Calculated properties

* cesium potassium mercury sulfide CsKHgS2 (space group Cmme): r2SCAN+rVV10 electrons per atom (filled shells, Cs 5p) 6.0, band centre from the valence band top (filled shells, Cs 5p) -7.81 eV, electrons per atom (filled shells, K 3p) 6.0, band centre from the valence band top (filled shells, K 3p) -13.11 eV, electrons per atom (filled shells, Hg 5d) 9.9, band centre from the valence band top (filled shells, Hg 5d) -6.52 eV
* ammonium hexachlorostannate(IV) (space group Fm-3m): r2SCAN+rVV10 shifted to the HSE06 gap refractive index at long wavelengths 1.76, electronic permittivity 3.10, refractive index at 589 nm 1.79, Abbe number 34, onset of direct absorption at 1 per μm 4.14 eV, theoretical onset above band gap 0.50 eV; vs experiment: refractive index 1.69 (at 589 nm)
* intermetallic CaIrZnSn (space group C2/m): r²SCAN electrons per atom (filled shells, Ir 5d) 8.5, band centre from the Fermi level (filled shells, Ir 5d) -2.43 eV, electrons per atom (filled shells, Zn 3d) 10, band centre from the Fermi level (filled shells, Zn 3d) -7.18 eV, electrons per atom (filled shells, Sn 5s) 1.5, band centre from the Fermi level (filled shells, Sn 5s) -7.69 eV
* rubidium sodium thallium bromide Rb4NaTl3Br8 (space group R-3m): HSE theoretical band gap 4.26 eV
* cobaltic sulfate (space group P-1): r2SCAN+U shifted to the HSE06 gap refractive index at 589 nm (nearly perpendicular to the ac plane) 1.98, refractive index at 589 nm (at 38° from c) 2.14, refractive index at 589 nm (at 13° from a) 2.27
* La6Mg5Ga (space group Cmmm): r²SCAN reflectance (450 nm) 58 %, reflectance (550 nm) 59 %, reflectance (633 nm) 62 %, reflectance (650 nm) 62 %
* Cr3B4 (space group Immm): r²SCAN colour CIELAB (L*) 79, colour CIELAB (a*) -1, colour CIELAB (b*) 7, colour CIELAB (C*) 7
* intermetallic Sc2CoSn2 (space group Ibam): r²SCAN mean Bader basin volume (Sc) 12.9 Å³, mean Bader basin volume (Co) 16.9 Å³, mean Bader basin volume (Sn) 31.6 Å³
* intermetallic CaLaRh (space group R-3m): r2SCAN+rVV10 (remark: metallic, and in good metals electrons carry most of the heat) bulk over shear modulus 2.73, longitudinal sound speed 2.93 km/s, transverse sound speed 1.45 km/s, mean sound speed 1.63 km/s, Debye temperature 154 K, minimum lattice thermal conductivity 0.33 W/(m K)
* SrCaO2 (space group R-3m): r2SCAN shifted to the HSE06 gap onset of direct absorption at 1 per μm 5.19 eV, theoretical onset above band gap 0.26 eV, onset of direct absorption at 10 per μm 5.41 eV, direct absorption at 589 nm 0.00 per μm, efficiency of an ideal solar cell 0.5 μm thick by direct absorption 0.0 %
* intermetallic Co2AuZn3 (space group Cmmm): r²SCAN theoretical band gap with spin-orbit coupling 0.00 eV
* ScTaSn (space group P4/nmm): r²SCAN permittivity at 633 nm (ε1) 1.5, permittivity at 633 nm (ε2) 23